Calculations on Sr2Au2Zn3Si3 in C2 with HSE12+SOC yield an atomic volume of 20 Å³/atom.